First-principles data

With DFT (r2SCAN), we obtain for HfRu2Ti (space group P4/mmm) a PDOS(E_F) of hafnium 5d orbitals per eV per atom of Hf of 0.15, a PDOS(E_F) of titanium 3d orbitals per eV per atom of Ti of 0.22 and a PDOS(E_F) of ruthenium 4d orbitals per eV per atom of Ru of 0.12.
With DFT (r2SCAN), we obtain for C2Mo3 (space group R-3c) a PDOS(E_F) of molybdenum 4d orbitals per eV per atom of Mo of 1.13 and a PDOS(E_F) of carbon 2p orbitals per eV per atom of C of 0.14.
With DFT (r2SCAN), we obtain for Au3Zn (R2) a PDOS(E_F) of gold 5d orbitals per eV per atom of Au of 0.053 and a PDOS(E_F) of zinc 3d orbitals per eV per atom of Zn of 0.003.
With DFT (r2SCAN), we obtain for hexagonal close-packed Tc a PDOS(E_F) of technetium 4d orbitals per eV per atom of Tc of 0.80.
With r²SCAN+rVV10, we obtain for I3RhSr4 (space group P2/c) a PDOS(E_F) of strontium 4d orbitals per eV per atom of Sr of 0.44, a PDOS(E_F) of rhodium 4d orbitals per eV per atom of Rh of 0.057 and a PDOS(E_F) of iodine 5p orbitals per eV per atom of I of 0.051.
With DFT (r2SCAN), we obtain for Dy2Pd2Cd (space group P4/mbm) a PDOS(E_F) of dysprosium 5d orbitals per eV per atom of Dy of 1.07, a PDOS(E_F) of palladium 4d orbitals per eV per atom of Pd of 0.12 and a PDOS(E_F) of cadmium 4d orbitals per eV per atom of Cd of 0.009.
Calculations on Co2NiPd (space group P4/nmm) with DFT (r2SCAN) yield a PDOS(E_F) of cobalt 3d orbitals per eV per atom of Co of 0.84, a PDOS(E_F) of nickel 3d orbitals per eV per atom of Ni of 0.61 and a PDOS(E_F) of palladium 4d orbitals per eV per atom of Pd of 0.43.
With r²SCAN+rVV10, we obtain for FrKSb3 (space group Fmmm) a PDOS(E_F) of antimony 5s orbitals per eV per atom of Sb of 0.004 and a PDOS(E_F) of antimony 5p orbitals per eV per atom of Sb of 0.042.
With DFT (r2SCAN), we obtain for CrP (space group Pnma) a PDOS(E_F) of chromium 3d orbitals per eV per atom of Cr of 0.34 and a PDOS(E_F) of phosphorus 3p orbitals per eV per atom of P of 0.049.
With DFT (r2SCAN), we obtain for CrMnSb2 (space group P-3m1) a PDOS(E_F) of chromium 3d orbitals per eV per atom of Cr of 0.36, a PDOS(E_F) of manganese 3d orbitals per eV per atom of Mn of 0.22, a PDOS(E_F) of antimony 5s orbitals per eV per atom of Sb of 0.049 and a PDOS(E_F) of antimony 5p orbitals per eV per atom of Sb of 0.32.
With r²SCAN+rVV10, we obtain for Ag3Cl8Re (space group C222) a PDOS(E_F) of silver 4d orbitals per eV per atom of Ag of 0.50, a PDOS(E_F) of rhenium 5d orbitals per eV per atom of Re of 0.56 and a PDOS(E_F) of chlorine 3p orbitals per eV per atom of Cl of 0.28.
With DFT (r2SCAN), we obtain for Cu4LaZn8 (space group I4/mmm) a PDOS(E_F) of lanthanum 5d orbitals per eV per atom of La of 1.60, a PDOS(E_F) of lanthanum 4f orbitals per eV per atom of La of 0.093, a PDOS(E_F) of copper 3d orbitals per eV per atom of Cu of 0.13 and a PDOS(E_F) of zinc 3d orbitals per eV per atom of Zn of 0.009.
Calculations on CoTa4Te4 (space group Pbam) with r²SCAN+rVV10 yield a PDOS(E_F) of cobalt 3d orbitals per eV per atom of Co of 0.59, a PDOS(E_F) of tantalum 5d orbitals per eV per atom of Ta of 0.56, a PDOS(E_F) of tellurium 5s orbitals per eV per atom of Te of 0.004 and a PDOS(E_F) of tellurium 5p orbitals per eV per atom of Te of 0.14.
Calculations on Au2IrZn3Zr3 (space group P-62m) with DFT (r2SCAN) yield a PDOS(E_F) of zirconium 4d orbitals per eV per atom of Zr of 1.00, a PDOS(E_F) of iridium 5d orbitals per eV per atom of Ir of 0.25, a PDOS(E_F) of gold 5d orbitals per eV per atom of Au of 0.11 and a PDOS(E_F) of zinc 3d orbitals per eV per atom of Zn of 0.010.
With DFT (r2SCAN), we obtain for Mg5MoRh6 (space group Immm) a PDOS(E_F) of molybdenum 4d orbitals per eV per atom of Mo of 0.59 and a PDOS(E_F) of rhodium 4d orbitals per eV per atom of Rh of 0.43.
With DFT (r2SCAN), we obtain for WRh2Ir (space group Cmcm) a PDOS(E_F) of tungsten 5d orbitals per eV per atom of W of 0.45, a PDOS(E_F) of rhodium 4d orbitals per eV per atom of Rh of 0.73 and a PDOS(E_F) of iridium 5d orbitals per eV per atom of Ir of 0.67.
Calculations on Ag8LaTe6 (space group R-3) with r²SCAN+rVV10 yield a PDOS(E_F) of silver 4d orbitals per eV per atom of Ag of 0.10, a PDOS(E_F) of lanthanum 5d orbitals per eV per atom of La of 0.11, a PDOS(E_F) of lanthanum 4f orbitals per eV per atom of La of 0.13, a PDOS(E_F) of tellurium 5s orbitals per eV per atom of Te of 0.004 and a PDOS(E_F) of tellurium 5p orbitals per eV per atom of Te of 0.66.
With DFT (r2SCAN), we obtain for P2Pt5 (space group C2/c) a PDOS(E_F) of platinum 5d orbitals per eV per atom of Pt of 0.33 and a PDOS(E_F) of phosphorus 3p orbitals per eV per atom of P of 0.28.
With DFT (r2SCAN), we obtain for CaMg4Pd5 (space group P4/mmm) a PDOS(E_F) of calcium 3d orbitals per eV per atom of Ca of 0.37 and a PDOS(E_F) of palladium 4d orbitals per eV per atom of Pd of 0.17.
Calculations on MnNi4Ga (space group C2/m) with DFT (r2SCAN) yield a PDOS(E_F) of manganese 3d orbitals per eV per atom of Mn of 0.44, a PDOS(E_F) of nickel 3d orbitals per eV per atom of Ni of 0.74, a PDOS(E_F) of gallium 4s orbitals per eV per atom of Ga of 0.053 and a PDOS(E_F) of gallium 4p orbitals per eV per atom of Ga of 0.22.
With DFT (r2SCAN), we obtain for AuLa2Rh2Si3 (space group Amm2) a PDOS(E_F) of lanthanum 5d orbitals per eV per atom of La of 0.90, a PDOS(E_F) of lanthanum 4f orbitals per eV per atom of La of 0.079, a PDOS(E_F) of rhodium 4d orbitals per eV per atom of Rh of 0.37, a PDOS(E_F) of gold 5d orbitals per eV per atom of Au of 0.070 and a PDOS(E_F) of silicon 3p orbitals per eV per atom of Si of 0.25.
Calculations on C3Cr4Ni3Sc2 (space group C2/c) with DFT (r2SCAN) yield a PDOS(E_F) of scandium 3d orbitals per eV per atom of Sc of 0.33, a PDOS(E_F) of chromium 3d orbitals per eV per atom of Cr of 0.92, a PDOS(E_F) of nickel 3d orbitals per eV per atom of Ni of 0.68 and a PDOS(E_F) of carbon 2p orbitals per eV per atom of C of 0.093.
With DFT (r2SCAN), we obtain for Fe2Se3 (space group C2/m) a PDOS(E_F) of iron 3d orbitals per eV per atom of Fe of 0.29 and a PDOS(E_F) of selenium 4p orbitals per eV per atom of Se of 0.14.
With DFT (r2SCAN), we obtain for In2Sc3Zn (space group P4/mmm) a PDOS(E_F) of scandium 3d orbitals per eV per atom of Sc of 0.75, a PDOS(E_F) of zinc 3d orbitals per eV per atom of Zn of 0.010, a PDOS(E_F) of indium 5s orbitals per eV per atom of In of 0.020 and a PDOS(E_F) of indium 5p orbitals per eV per atom of In of 0.14.
With r²SCAN+U, we obtain for NiO4V (space group C2/m) a PDOS(E_F) of nickel 3d orbitals per eV per atom of Ni of 0.29, a PDOS(E_F) of vanadium 3d orbitals per eV per atom of V of 0.030 and a PDOS(E_F) of oxygen 2p orbitals per eV per atom of O of 0.16.
Calculations on La2ZnGa7 (space group P-4m2) with DFT (r2SCAN) yield a PDOS(E_F) of lanthanum 5d orbitals per eV per atom of La of 0.40, a PDOS(E_F) of lanthanum 4f orbitals per eV per atom of La of 0.12, a PDOS(E_F) of zinc 3d orbitals per eV per atom of Zn of 0.009, a PDOS(E_F) of gallium 4s orbitals per eV per atom of Ga of 0.045 and a PDOS(E_F) of gallium 4p orbitals per eV per atom of Ga of 0.16.
Calculations on Ca3Ge2N2 (space group P21/m) with DFT (r2SCAN) yield a PDOS(E_F) of calcium 3d orbitals per eV per atom of Ca of 0.090, a PDOS(E_F) of germanium 4s orbitals per eV per atom of Ge of 0.010, a PDOS(E_F) of germanium 4p orbitals per eV per atom of Ge of 0.21 and a PDOS(E_F) of nitrogen 2p orbitals per eV per atom of N of 0.074.
With DFT (r2SCAN), we obtain for double perovskite Ba2IrLaO6 (space group R-3) a PDOS(E_F) of barium 5d orbitals per eV per atom of Ba of 0.057, a PDOS(E_F) of lanthanum 5d orbitals per eV per atom of La of 0.12, a PDOS(E_F) of lanthanum 4f orbitals per eV per atom of La of 0.037, a PDOS(E_F) of iridium 5d orbitals per eV per atom of Ir of 1.54 and a PDOS(E_F) of oxygen 2p orbitals per eV per atom of O of 0.16.
Calculations on Fe3Ga4Zr2 (space group Fmmm) with DFT (r2SCAN) yield a PDOS(E_F) of zirconium 4d orbitals per eV per atom of Zr of 0.57, a PDOS(E_F) of iron 3d orbitals per eV per atom of Fe of 0.29, a PDOS(E_F) of gallium 4s orbitals per eV per atom of Ga of 0.027 and a PDOS(E_F) of gallium 4p orbitals per eV per atom of Ga of 0.19.
With DFT (r2SCAN), we obtain for IrLa2Rh3Sb4 (space group P-4m2) a PDOS(E_F) of lanthanum 5d orbitals per eV per atom of La of 0.72, a PDOS(E_F) of lanthanum 4f orbitals per eV per atom of La of 0.11, a PDOS(E_F) of rhodium 4d orbitals per eV per atom of Rh of 0.49, a PDOS(E_F) of iridium 5d orbitals per eV per atom of Ir of 0.69, a PDOS(E_F) of antimony 5s orbitals per eV per atom of Sb of 0.063 and a PDOS(E_F) of antimony 5p orbitals per eV per atom of Sb of 0.31.
With DFT (r2SCAN), we obtain for Rh6In2C (space group P4/mmm) a PDOS(E_F) of rhodium 4d orbitals per eV per atom of Rh of 1.11, a PDOS(E_F) of indium 5s orbitals per eV per atom of In of 0.20, a PDOS(E_F) of indium 5p orbitals per eV per atom of In of 0.12 and a PDOS(E_F) of carbon 2p orbitals per eV per atom of C of 0.14.
With DFT (r2SCAN), we obtain for SrPdPt2Ga2 (space group P-3m1) a PDOS(E_F) of strontium 4d orbitals per eV per atom of Sr of 0.36, a PDOS(E_F) of palladium 4d orbitals per eV per atom of Pd of 0.26, a PDOS(E_F) of platinum 5d orbitals per eV per atom of Pt of 0.18, a PDOS(E_F) of gallium 4s orbitals per eV per atom of Ga of 0.076 and a PDOS(E_F) of gallium 4p orbitals per eV per atom of Ga of 0.41.